Calculated properties

With PBE, we obtain for Ir4NiPdPt2Si8 in Cm, #8 (remark: doubtful: it includes the strain energy of another functional's geometry) a ΔE_mix vs. Pm Ir2PtPdSi4 and Pm Ir2PtNiSi4 of 0.996 meV/atom.